ErAuCu4 (F-43m) by DFT-PBEsol → net moment 0.41 μB per atom
fcc Ar (No. 225), +1.6% biaxial strain in the (111) plane, other dimensions held by DFT (LDA) → mean electron mass 0.51 electron masses [experimental value: unstrained Ar (solid, Fm-3m): electron mass = 0.5 m_e (from Wannier series of Xe impurity, impurity exciton spectra)]